Computed values

Q: What does r2SCAN meta-GGA give for ScRh2Ga [Fm-3m]?
A: The nearest-neighbour bond length d(Rh–Ga) is 2.68 angstrom and the nearest-neighbour bond length d(Sc–Rh) is 2.68 angstrom.

Task: estimate the r2SCAN meta-GGA result for Cu6AgAu5 [Cmmm].
Answer: Bader partial charge averaged over Cu sites 0.33 e, Bader partial charge averaged over Ag sites 0.02 e and Bader partial charge averaged over Au sites -0.40 e

Q: What does r2SCAN meta-GGA give for NiRh2Zn [I-4m2]?
A: The reflectance at a wavelength of 450 nm is 69 %, the reflectance at a wavelength of 550 nm is 71 %, the reflectance at a wavelength of 633 nm is 67 % and the reflectance at a wavelength of 650 nm is 67 %.

Q: What does r2SCAN meta-GGA give for Tl2Ba4O6(CO3) [Cm]?
A: The 2p orbital population per C atom (occupied states) is 1.4, the occupied C 2p band center relative to the valence band maximum is -6.52 eV, the 2p orbital population per O atom (occupied states) is 5.1 and the occupied O 2p band center relative to the valence band maximum is -2.09 eV.

Task: estimate the HSE06 hybrid DFT result for RbTmMo2O8 [C2/c] (remark: 4f levels left out).
Answer: theoretical bandgap energy 4.56 eV

Task: estimate the r2SCAN+rVV10 result for C16H12Cl2N4Zn [P-1].
Answer: nearest-neighbour bond length d(C–H) 1.08 angstrom, nearest-neighbour bond length d(C–N) 1.31 angstrom, nearest-neighbour bond length d(Zn–N) 2.06 angstrom and nearest-neighbour bond length d(Zn–Cl) 2.23 angstrom

Q: What does HSE06 hybrid DFT give for C12H16N6O10 [P-1]?
A: The theoretical minimum direct band gap is 4.14 eV and the theoretical band gap including spin-orbit coupling is 4.05 eV.

Task: estimate the r2SCAN shifted to the HSE06 gap result for Li3CeY2Se6 [C2/m].
Answer: zero-frequency electronic refractive index 2.23, high-frequency dielectric constant 4.97, real part of the complex refractive index at 589 nm 2.31, optical anisotropy Δn in the long-wavelength limit 0.078, refractive-index anisotropy at 589 nm 0.091 and direct absorption onset at α = 1 μm⁻¹ 3.12 eV

Task: estimate the r2SCAN meta-GGA result for Gd2Rh2Cd [Immm].
Answer: average Bader volume per Gd atom 18.3 Å3, average Bader volume per Rh atom 24.4 Å3 and average Bader volume per Cd atom 21.6 Å3

Q: What does HSE06 hybrid DFT give for RbTl4Br5 [Immm]?
A: The theoretical minimum direct band gap is 3.16 eV, the theoretical band gap including spin-orbit coupling is 2.89 eV and the theoretical smallest direct gap including spin–orbit coupling (SOC) is 2.89 eV.

Task: estimate the r2SCAN meta-GGA result for VMoB4 [Immm].
Answer: interband part of Im ε(ω) at a photon energy of 0.5 eV 99, interband part of Im ε(ω) at a photon energy of 0.75 eV 58, interband part of Im ε(ω) at a photon energy of 1 eV 64, interband part of Im ε(ω) at a photon energy of 1.25 eV 46, interband part of Im ε(ω) at a photon energy of 1.5 eV 37 and interband part of Im ε(ω) at a photon energy of 2 eV 17

Q: What does r2SCAN meta-GGA give for Nd2Cu2Cd [P4/mbm]?
A: The stiffness coefficient c11 is 83.2 GPa, the stiffness coefficient c12 is 56.7 GPa, the stiffness coefficient c13 is 58.8 GPa, the stiffness coefficient c33 is 76.0 GPa, the stiffness coefficient c44 is 23.7 GPa and the stiffness coefficient c66 is 25.1 GPa.

Task: estimate the r2SCAN+rVV10 result for K2PbPuCl8 [Pmmm].
Answer: nearest-neighbour bond length d(Pu–Cl) 2.69 angstrom, nearest-neighbour bond length d(Pb–Cl) 2.95 angstrom and nearest-neighbour bond length d(K–Cl) 3.06 angstrom

Q: What does r2SCAN meta-GGA give for Sc5AuGa4 [P4/mmm]?
A: The density of states at the Fermi energy including spin-orbit interaction is 0.49 per eV per atom.

Task: estimate the HSE06 hybrid DFT result for SrMg3TiN4 [Cm].
Answer: theoretical bandgap energy 3.37 eV

Q: What does r2SCAN+rVV10 give for Na3Bi2USe6 [C2/m]?
A: The mh* (∥ b) is 30 mₑ and the valence-band hole effective mass at an angle of 3° to the reciprocal axis a* is 37 mₑ.